Computed values

crystal, symmetry, system, method, result
Ni₂Sn₂Sb, P-1, "Bi_{Sb}, 1 of 6 replaced", GGA-PBEsol, "length of lattice vector a 3.997 angstrom; cell parameter along the b axis 5.130 angstrom; unit-cell parameter c 9.135 angstrom; doped-site bond distance d_avg, averaged over the 5 nearest neighbours 2.717 angstrom; ΔV/V (per-atom volumes) 0.711 %"
MgV₆P₄, P-6m2, "Se_{P} (6-fold site), 1 of 12 replaced", r²SCAN, "length of lattice vector a 7.281 angstrom; unit-cell parameter c 3.279 angstrom; doped-site bond distance d_avg, averaged over the 6 nearest neighbours 2.510 angstrom; ΔV/V (per-atom volumes) 0.822 %"
1T-HfSe₂, P-3m1, "Mo_{Hf}, 1 of 9 replaced", r²SCAN+rVV10, "length of lattice vector a 3.722 angstrom; unit-cell parameter c 6.254 angstrom; doped-site bond distance d_avg, averaged over the 6 nearest neighbours 2.623 angstrom; ΔV/V (per-atom volumes) -1.748 %"
stannite-type Cu₂HgSiTe₄, -, "Sn_{Te}, 1 of 16 replaced", r²SCAN, "length of lattice vector a 6.133 angstrom; unit-cell parameter c 11.93 angstrom; doped-site bond distance d_avg, averaged over the 4 nearest neighbours 2.632 angstrom; ΔV/V (per-atom volumes) 0.105 %"